Simulation summary

When a Ga atom (with a share of the trapped electrons; neighbours O at 1.84, 1.88 and 1.89 Å; nearest metal In at 2.63 Å; 4.05 Å from the defect) at interstitial H (charge -1; as a hydroxyl; nearest metals Zn at 2.3 Å, Zn at 2.4 Å, Ga at 2.5 Å, Ga at 2.6 Å and Zn at 2.7 Å) in In-Ga-Zn oxide (amorphous, 2:3:1 metal atomic ratio) is calculated with HSE06 ΔSCF on r2SCAN geometries (remark: not checked against measurements; a learned potential made the glass; metals trap two of the electrons, and in HSE06 such forms are almost never as stable as charge +1; without the cell's charged background, about 0.2 eV higher per unit of positive charge), the core-level Ga 2p binding-energy shift (relative to its element's mean in the defect-free film) is -0.56 eV.
When a freestanding HfO$_2$ membrane with (011) faces and 8 cation layers, derived from the polar oIII polymorph (Pca2_1) (polar axis [001], F-substituted surfaces, 3 O per 37 Å² on each face exchanged for 2 F apiece) is calculated with PBEsol on r2SCAN+rVV10 geometries (remark: not checked against measurements; includes the effect of the field from its faces' net charge; the bare film is only metastable), the energy change from the bare film (per O replaced by 2 F, taking up HF and giving off H2O, negative if favorable) is -1.849 eV.
We ran ωB97X-D3(BJ) on an intermediate of the gas-phase reaction RuCp2 + Si(NH2)(OSiH3)3 → Ru(NH2)Cp + Si(OSiH3)3(cyclo[CHCHCHCHCH]) (singlet, with both the old and the new bonds; second reactant: a molecular model of an amino group on oxide; surface modeled: silicon oxynitride) and found that its Si-C distance (bond that the reaction forms) is 1.89 Å and its Si-C Mayer bond order (bond that the reaction forms) is 0.94.
When Au on Sn's site in rutile SnO2 (P42/mnm) (charge 0, spin 1/2, about C2h symmetry, nucleus: Sn with 6 O at 2.05 to 2.09 Å, 3.71 Å from the atom with the most spin, mean of 4 alike) is calculated with PBEsol on HSE06 geometries (remark: the isotropic part lacks core polarization), the isotropic ¹¹⁹Sn hyperfine coupling a is -33.3 MHz and the axial ¹¹⁹Sn hyperfine coupling b (A∥ = a + 2b) is -1.43 MHz.
We ran RPBE//r2SCAN+rVV10 on the removal of one surface atom as SiCl4(g) on initially bare CoSi2(111), ending in a Si-Co-Si trilayer, after adsorbing 3.6 Cl per nm² (1.10 nm² cell) (remark: not checked against measurements; an upper bound) and found that its removal energy (at the easiest site found, with any ligands taken from the surface) is 0.97 eV.
When an O atom (bonded to 3 Ga; 3.23 Å from the defect) at an O vacancy with one H 3.9 Å away (charge +1; as H on metal; the missing O was bonded to 3 Ga; the metals nearest to the vacant site are Ga at 1.8 Å, Ga at 2.1 Å, Ga at 2.4 Å, Ga at 2.9 Å and Ga at 3.2 Å) in a-Ga-Zn-O (cation ratio Ga:Zn = 5:1) is calculated with HSE06 on r2SCAN geometries (remark: such values missed their lab check; a learned potential made the glass), the quadrupole coupling C_Q of ¹⁷O is 6.04 MHz.
When a shorted FeCAP made of (001)-oriented Pca21 Hf$_{0.5}$Zr$_{0.5}$O$_2$ and Mo(110) electrodes (8 cation planes thick, ordered alloy, bcc Mo strained to fit the film, abrupt single-domain model, polarization counted from cubic fluorite, with Ta in place of the metal of the electrode's first plane at its top interface, at the top electrode) is calculated with RPBE on r2SCAN+rVV10 geometries (remark: the same calculation in r2SCAN+rVV10 missed its lab check; includes any change in the interface's bonding), the change in the electron barrier on polarization switching (pointing away from the electrode minus toward it) is 0.07 eV.
We ran DFT (r2SCAN) on a Zn atom (bonded to 4 O; 3.68 Å from the defect) at an O vacancy (charge +2; the missing O was bonded to 1 Ga and 2 Zn; nearest metals Ga at 1.8 Å, Zn at 2.1 Å, Zn at 2.5 Å, Zn at 3.2 Å and Zn at 3.6 Å) in a-Ga-Zn-O (cation ratio Ga:Zn = 1:5) (remark: not checked against measurements; a learned potential made the glass; without the cell's charged background, about 0.2 eV higher per unit of positive charge; with the core hole its sign may differ) and found that its initial-state Zn 1s binding-energy shift (relative to its element's mean in the defect-free film) is 0.67 eV and its initial-state Zn 1s binding-energy shift (relative to the same atom without the defect) is 0.31 eV.
When the $\mathrm{N_{i}}$ defect in wurtzite AlN (net magnetization 2 μB (q = +1), 1 μB (q = 0)) is calculated with HISS (remark: such values missed their lab check), the emission width at 0 K (electron capture at charge +1) is 0.56 eV and the emission width at 0 K (hole capture at charge 0) is 0.68 eV.
When the $\mathrm{W_{i}}$ defect in ordered Ga$_{0.875}$Al$_{0.125}$As (F$\bar{4}$3m) (chemically ordered alloy) is calculated with DD-RSH-CAM (remark: a lower state may be missing; a further charge may be stable; this method missed its lab check), the lowest stable charge is 0.00 e.
When Pt on Si's site in 3C-SiC (F-43m) (net spin 0 μB at charge +2 and 1 μB at charge +1) is calculated with HISS (remark: the same atoms are lower as another defect; the carrier changes its orbital on the way; such barriers missed their lab check, and real ones can be far lower), the Marcus capture barrier (electron capture at charge +2) is 2.02 eV, the classical capture barrier from the configuration-coordinate curves (hole capture at charge +1) is 0.29 eV and the Marcus capture barrier (hole capture at charge +1) is 0.24 eV.
We ran HISS on the $\mathrm{Na_{Mg}}$ defect in rock-salt MgO (net magnetization 1 μB (q = 0), 0 μB (q = -1)) and found that its mass-weighted displacement ΔQ between the charge states (0/-1) is 1.53 amu^½ Å and its largest displacement of an atom between the charge states (0/-1) is 0.14 Å.
We ran DFT (r2SCAN) on the $\mathrm{Pt_{Zn}}$ defect in wurtzite ZnO (net magnetization 1 μB (q = +1), 0 μB (q = 0)) (remark: the spin is unsure; such energies were too low in their lab check) and found that its vertical photoionization energy (electron release from charge 0) is 1.13 eV and its vertical emission energy if radiative (hole capture at charge 0) is 0.13 eV.
We ran ωB97M-V//ωB97X-D3(BJ) on the gas-phase ligand exchange NbH3Cp2 + SiH2Cl2 → NbH2Cp2Cl + SiH3Cl (remark: not checked against measurements) and found that its reaction enthalpy at 298 K is 16.5 kJ/mol, its Gibbs energy of reaction at 100 °C and 1 bar is 16.9 kJ/mol, its Gibbs energy of reaction at 200 °C and 1 bar is 17.1 kJ/mol, its Gibbs energy of reaction at 300 °C and 1 bar is 17.4 kJ/mol and its Gibbs energy of reaction at 400 °C and 1 bar is 17.8 kJ/mol.
We ran harmonic transition-state theory on rev-vdW-DF2 on the reaction Rh(hfac)(CO)2* → Rh(CO)2* + hfac* on Rh(211) precovered with 10.1 H per nm² (1.78 nm² cell, hfac: hexafluoroacetylacetonate) (remark: this method missed its lab check on clean surfaces' barriers; the barrier may be far too high, as the path may not begin at the reactant's lowest pose; DFT didn't follow the whole path; may be too fast, as any rise to the separated fragments isn't counted) and found that its log10 of the forward rate constant in s⁻¹ (200 °C) is 2.7, its log10 of the forward rate constant in s⁻¹ (300 °C) is 4.6, its log10 of the forward rate constant in s⁻¹ (400 °C) is 6.0 and its log10 of the reaction probability per collision from the gas (300 °C, if the layer doesn't block it) is 0.0.
We ran PBE0-D3(BJ)/SMD//B3LYP-D4 on the aqueous cleavage of the Hf-N bond of HfF3-NH2 (a cluster model of the oxidised surface of a nitride of Hf) by HF2⁻ (3 further explicit waters, etchant at 1 mol/L, a path on which the metal first binds the new group) (remark: this method missed its lab check; includes the metal's uptake of water; the metal may hold too few waters) and found that its Gibbs energy of the product complex relative to the separated reactants (25 °C) is -212.8 kJ/mol.
We ran DFT-PBEsol on the band of the Hf-O stretch of OH bonded to Hf and Zn (one mode per cell) at the reacting site after the step Hf-O-H* + ZnEt2 → Hf-O-ZnEt* + C2H6 (earlier: HfCl4 binds at O-H and loses Cl as HCl, then H2O replaces the grafted group's Cl with OH, releasing HCl (three times)) on alpha-cristobalite SiO$_2$ (101) surface carrying 4.9 × 10¹⁴ single silanols/cm² (cell area 1.6 nm²) (remark: such values missed their lab check in r2SCAN+rVV10; another conformer than in r2SCAN+rVV10; the product may have lower forms) and found that its harmonic wavenumber is 579 cm-1.
We ran DFT (r2SCAN) on the $\mathrm{H_{i}}$–$\mathrm{Sc_{Hf}}$ pair in ordered Hf$_{0.5}$Zr$_{0.5}$O$_2$ (Pc) (net magnetization 1 μB (q = -1), 0 μB (q = -2)) (remark: one charge is never the lowest (negative U); such energies were too low in their lab check) and found that its vertical photoionization energy (electron release from charge -2) is 4.18 eV.
We ran rev-vdW-DF2 on CH$_3$CHI on acac-precovered Ir(111) (3.1 acac/nm²) (1.61 nm² cell, acac: acetylacetonate) (remark: the layer rearranges into a higher form than its reference, and a lower one may exist; the layer has a lower arrangement that the search missed; the search may have missed a lower arrangement of the layer) and found that its net Bader charge on the adsorbate is 0.06 e, its work function change on adsorption is -0.07 eV and its highest harmonic wavenumber of the adsorbate is 3152 cm-1.
When the $\mathrm{Cr_{Ga}}$ defect in GaInZnO$_4$ (R3m) (ordered structure, charge state +1, 2 unpaired electrons, free-carrier scattering neglected, defect concentration 1 × 10²⁰ cm⁻³) is calculated with PBEsol (partly with r2SCAN force constants) + T-matrix and Boltzmann transport (remark: the same calculation in r2SCAN missed its lab check on dopants that give free carriers; the defect's scattering is probably a little low; leaves out scattering by the defect's spin or reorientation; the real, disordered material conducts heat much less well), the lattice thermal conductivity at 300 K (along c) is 16.4 W/(m K).
When a surface Ti atom (bonded to 8 Si, and to N of the adsorbate; 0.1 Å above the adsorbate-free surface's top heavy atom) beside reacted HfCp(NMe2)3 (split into C6H18HfN3 (on Si and Ti) and C5H5 (on Ti)) on bare C54-TiSi2(001) (coverage 0.64 per nm²) is calculated with r2SCAN on r2SCAN+rVV10 geometries (remark: the thin slab distorts; the surface is metastable, as it has a lower form; other products may be lower), the Bader charge of Ti (ground state) is 1.37 e and the Bader charge of Ti (with the core hole, counting its charge) is 0.97 e.
We ran ωB97M-V//r2SCAN+rVV10 on the etch step *PH + HCl(g) → Cl (on 1 Ga) + *PH-H (HCl splitting its H-Cl bond; once the site has reacted with 1 HCl) on bare GaP(110) (1.25 nm² cell) (remark: not checked against measurements) and found that its adsorption energy before reaction (negative if bound) is -0.69 eV and its reaction energy (from the separated reactants to the product) is -0.59 eV.
We ran DFT (r2SCAN) on La on Al's site next to interstitial O in α-Al2O3 (R-3c) (charge 0) (remark: such values missed their lab check) and found that its initial-state O 1s binding-energy shift from the perfect crystal (one atom 2.7 Å from the defect's centre) is -0.61 eV, its initial-state O 1s binding-energy shift from the perfect crystal (one atom 3.0 Å from the defect's centre) is -0.17 eV, its initial-state O 1s binding-energy shift from the perfect crystal (one atom 3.2 Å from the defect's centre) is -0.41 eV, its initial-state O 1s binding-energy shift from the perfect crystal (one atom 3.4 Å from the defect's centre) is -0.01 eV, its initial-state O 1s binding-energy shift from the perfect crystal (one atom 3.6 Å from the defect's centre) is -0.17 eV and its initial-state O 1s binding-energy shift from the perfect crystal (one atom 4.0 Å from the defect's centre) is -0.47 eV.
When an As dangling bond (backed by two Ga and one In) with added OH near the interface of Al2O3 on In0.5Ga0.5As(110) (In$_{0.5}$Ga$_{0.5}$As side of interface 2, the lower (110) face of In$_{0.5}$Ga$_{0.5}$As against Al$_2$O$_3$, 1.0 Å in) is calculated with TASK (remark: one site in one model; one charge is only metastable; a lower structure may be missing; the passivant also bonds to other atoms; the same calculation in HSE06 missed its lab check), the transition level above valence band of In0.5Ga0.5As (0/-1) is 1.31 eV, the transition level above valence band of In0.5Ga0.5As (0/-2) is 1.28 eV and the transition level above valence band of In0.5Ga0.5As (-1/-2) is 1.25 eV.